First-principles data

formula; system; theory; remark; isotropic ¹¹⁵In HFCC [MHz]; principal ¹¹⁵In hyperfine coupling constant of least magnitude [MHz]; A_mid(¹¹⁵In) (hyperfine principal value of intermediate magnitude) [MHz]; principal value of A(¹¹⁵In) with the largest magnitude [MHz]
low-density a-InGaZnO4 model with ρ = 5.24 g·cm⁻³; "In atom (neighbours O at 2.06, 2.11, 2.12, 2.13 and 2.13 Å; nearest metal In at 3.19 Å; 3.07 Å from the defect) at interstitial H (charge 0; as H on metal; nearest metals Zn at 1.7 Å, In at 2.2 Å, Zn at 2.5 Å, Ga at 2.8 Å and In at 3.1 Å)"; r2SCAN; "a learned potential made the glass; the structure isn't a minimum in HSE06; this method's Ga and In couplings were 30 to 70% too small in two measured radicals; the isotropic part lacks core polarization; this form is never the stable one in HSE06"; -37.0; -36.3; -37.0; -37.8